Calculated properties

According to r2SCAN meta-GGA, AlGaHf (Imma) has a Fermi-level DOS including spin-orbit effects of 0.21 per eV per atom.
At the r2SCAN meta-GGA level, Na4O(CO3) (P1) shows an average Bader volume per Na atom of 9.8 Å^3, an average Bader volume per C atom of 3.3 Å^3 and an average Bader volume per O atom of 20.9 Å^3.
According to r2SCAN meta-GGA, InNiY4 (F-43m) has an In 5p electron count per atom (filled states) of 2.5 and a barycentre of the filled part of the In 5p band referenced to the Fermi energy of -2.11 eV.
At the r2SCAN+rVV10 level, GaK3Sb2 (Ibam) shows a Sb NQCC (absolute value) of 317 MHz and a maximum antimony nuclear quadrupole resonance (NQR) frequency of 92.0 MHz.
At the r2SCAN meta-GGA level, Be3EuO4 (P-62c) shows an electron effective mass in the ab plane of 0.55 m_0 and an electron effective mass along the c axis of 0.80 m_0.
According to r2SCAN meta-GGA, AgLaOS (P4bm) has a bulk modulus K of 76 GPa.
According to r2SCAN meta-GGA, Al8Fe4U (I4/mmm) has a Vzz at the Fe nucleus of -3.46 ×10²¹ V/m² and an asymmetry parameter of the electric field gradient at Fe of 0.07.
At the r2SCAN meta-GGA level, CaNaP3O9 (P-1) shows a Pugh's ratio B/G of 1.95, a speed of longitudinal sound waves of 5.93 km/s, a transverse acoustic velocity of 3.27 km/s, an average speed of sound of 3.65 km/s, a Debye temp. of 469 K and a minimum lattice thermal conductivity of 1.3 W m⁻¹ K⁻¹.